Crystal & Symmetry & Case & Theory & Result \\
\hline
CrRu3 & P63/mmc & (0001) surface & DFT (r2SCAN) & work function 4.64 eV \\
Ru3Zn2Si2 & I4/mmm & - & DFT (r2SCAN) & magnetization M 0.00 μB per atom \\